rhombohedral CoAuS₂ (space group R-3m, No. 166)
functional: r2SCAN
one-dimensional r.m.s. amplitude of vibration of cobalt atoms at 298 K: 0.063 Å
one-dimensional r.m.s. amplitude of vibration of gold atoms at 298 K: 0.112 Å
one-dimensional r.m.s. amplitude of vibration of sulfur atoms at 298 K: 0.070 Å

monoclinic RhSnTe (space group P2₁/c, No. 14)
functional: r2SCAN
one-dimensional r.m.s. amplitude of vibration of rhodium atoms at 298 K: 0.067 Å
one-dimensional r.m.s. amplitude of vibration of tin atoms at 298 K: 0.077 Å
one-dimensional r.m.s. amplitude of vibration of tellurium atoms at 298 K: 0.072 Å